crystal; symmetry; case; method; remark; result
TiC; Fm3̄m, #225; Mnᵢ migration; RPBE on r²SCAN geometries; -; magnetic moment of Mn in the lowest-energy state 1.10 μ_B
Al; Fm3̄m, #225; Mn_Al-H_i pair, 108-site supercell, pair separation 3.35 Å, 2 common host neighbors, H coordinated by 4 Al; r2SCAN; -; "Mn magnetic moment 3.22 μ_B; H magnetic moment 0.00 μ_B"
InN; P6₃mc, #186; manganese on an indium site at an I1-type (0001) stacking fault, net charge -1 e; r2SCAN; the charge may not stay on the guest; "magnetic moment of Mn at the site nearest the fault plane 4.17 μ_B; μ(Mn) far from the fault 4.18 μ_B"
WC; P6̄m2, #187; Mnᵢ migration; optB86b-vdW on r²SCAN geometries; -; local magnetic moment on Mn in the transition state 0.0 μ_B
TaSi₂; P6₂22, #180; vacancy-assisted Mn migration, substituting for Ta, as a complex with a vacant Ta site; PBEsol on r²SCAN geometries; -; local magnetic moment on Mn in the transition state 0.9 μ_B
Ru; Fm3̄m, #225; Mn solute atom at an Ru lattice site, coherent TB on (111),; r2SCAN; -; "magnetic moment of Mn at the site nearest the fault plane 3.18 μ_B; μ(Mn) far from the fault 3.30 μ_B"
Al₃Sc; Pm3̄m, #221; Mn_Al defect; PBEsol on r²SCAN geometries; -; Mn magnetic moment 2.68 μ_B
Mo; Im3̄m, #229; foreign Mn atom on the (110) crystal face, unreconstructed vicinal (5 4 1̄) surface, steps along [11̄1], terrace width 11.5 Å, one Mn per 8.1 Å of step length, Mn substituting for a step-edge Mo atom; r²SCAN+rVV10 on rescaled PBEsol geometries; relaxed with another moment than this method's; Mn magnetic moment 3.6 μ_B
Rh; Fm3̄m, #225; Rh-site Mn at the energy barrier top for 1/6[112̄] shear on (111); r2SCAN; -; "magnetic moment of Mn at the site nearest the fault plane 3.70 μ_B; μ(Mn) far from the fault 3.63 μ_B"
Co; Fm-3m; Mn-Mn pair (Mn on Co's site), 108-site supercell, 4.31 Å apart, on lattice sites 4.30 Å apart, sharing 2 host neighbours, parallel moments; r2SCAN; -; Mn magnetic moment 3.43 μ_B
W; Im-3m; Mn on W's site at the top of the slip by 1/2[1-11] on (110); r2SCAN; -; "magnetic moment of Mn at the site nearest the fault plane 3.22 μ_B; μ(Mn) far from the fault 3.10 μ_B"
Ti₂N; P4₂/mnm, #136; vacancy-assisted Mn migration, substituting for Ti, as a complex with a vacant Ti site; optB86b-vdW on r²SCAN geometries; -; local magnetic moment on Mn in the transition state 1.73 μ_B
CdTe; F-43m; Mn on Cd's site at the intrinsic stacking fault on (111), charge 0; r2SCAN; -; "magnetic moment of Mn at the site nearest the fault plane 4.56 μ_B; μ(Mn) far from the fault 4.56 μ_B"
Cu; Fm3̄m, #225; foreign Mn atom on the (111) crystal face, unreconstructed vicinal (557), A-type steps, 12.4 Å terraces, Mn substituting for a mid-terrace surface Cu atom, one per 7.6 Å of step length; RPBE on rescaled PBEsol geometries; -; Mn magnetic moment 4.0 μ_B
TiAlN₂; I4₁/amd, #141; Mn_Al defect, chemically ordered alloy; optB86b-vdW on r²SCAN geometries; -; Mn magnetic moment 2.95 μ_B
TiSi₂; Fddd, #70; Mn_Si defect; RPBE on r²SCAN geometries; -; Mn magnetic moment 2.92 μ_B
NiAl; Pm3̄m, #221; vacancy-assisted Mn migration, substituting for Ni, as a complex with a vacant Ni site; PBEsol on r²SCAN geometries; -; magnetic moment of Mn in the lowest-energy state 1.65 μ_B
Ti; P6₃/mmc, #194; Mnᵢ migration; r2SCAN; -; "local magnetic moment on Mn in the transition state 0.0 μ_B; defect relaxation volume in the saddle-point configuration 12.7 Å³; shortest Mn–Ti separation in the transition-state geometry 2.08 angstrom"
MoSi₂; I4/mmm, #139; Mn replacing Mo at a stacking fault with (110) fault plane, displacement vector 1/4[11̄1]; r2SCAN; -; μ(Mn) far from the fault 1.45 μ_B
InAs; F4̄3m, #216; manganese on an indium site at an antiphase domain boundary lying on (110), after shear displacement parallel to the boundary plane, starting from the ideal structure, defect charge q = -1; r2SCAN; -; "magnetic moment of Mn at the site nearest the fault plane 4.40 μ_B; μ(Mn) far from the fault 4.42 μ_B"